Computed values

compound, symmetry, case, functional, remark, isotropic component of the aluminum-27 hyperfine interaction [MHz], ²⁷Al anisotropic hyperfine constant b (A∥ = a + 2b) [MHz]
alpha-alumina, -, "Mo replacing Al, charge +1, spin 1, about C1 symmetry, nucleus: Al with 6 O at 1.82 to 2.01 Å, 2.87 Å from the atom with the most spin", PBEsol on HSE06 geometries, the isotropic part lacks core polarization, 8.16, 0.83
wurtzite AlN, P63mc, "Zr on Al's site next to a vacancy of N, charge +1, spin 1/2, about Cs symmetry, nucleus: Al with 4 N at 1.89 to 1.90 Å, 3.19 Å from the atom with the most spin", PBEsol on HSE06 geometries, the isotropic part lacks core polarization, 16.2, 0.95